First-principles data

Compound, System, Method, Remark, Result
Si(111) surface covered with adsorbed hydrogen, "reaction PH3(g) + H* → PH2* + H2(g) (exchange with a surface group; the two bonds swap partners) at a surface Si atom, A = 1.15 nm² per surface cell", r2SCAN+rVV10, not checked against measurements, "E_ads before reaction (negative = bound) -0.11 eV; ΔE_rxn from the separated reactants to the separated products -0.30 eV; energy of the adsorbed products relative to the separated reactants, before desorption -0.33 eV; desorption energy E_des (gaseous product) 0.02 eV"
amorphous SiO2 with 4.1 OH per nm², "etch step (*O)SiF3 + HCOOH(g) → *OH + SiF3(OCHO)(g) (HCOOH breaking the last Si-O back bond; once the site has reacted with 2 HF), at the Si that starts bonded to F at 1.56, F at 1.57, F at 1.57 and O at 1.60 Å, whose 1.60 Å bond breaks, 1.45 nm² cell", rev-vdW-DF2//r2SCAN+rVV10, "not checked against measurements; one patch of a glass that a learned potential made; one site of one small amorphous model; the surface is metastable, as it has a lower form", adsorption energy E_ads before reaction (negative = exothermic) -0.55 eV; ΔE (separated reactants → separated products) 0.57 eV; ΔE on going from isolated reactants to isolated products at the preferred site among those tested 0.37 eV; reaction energy before product desorption (relative to isolated reactants) 0.23 eV